First-principles data

Si2N2O [Cmc21], F migration by the interstitial mechanism, path: the lowest for long-range travel along one line, charge -1 by r²SCAN (remark: not checked against measurements) => diffusion barrier at -1.5% volume change under isotropic (hydrostatic) strain 1.015 eV, diffusion barrier at +1.5% volume change under isotropic (hydrostatic) strain 0.962 eV, migration energy at -2% biaxial strain in the (001) plane 1.118 eV, migration energy at +2% biaxial strain in the (001) plane 0.922 eV, migration energy at -1% strain under uniaxial stress along [100] 1.058 eV, migration energy at +1% strain under uniaxial stress along [100] 0.915 eV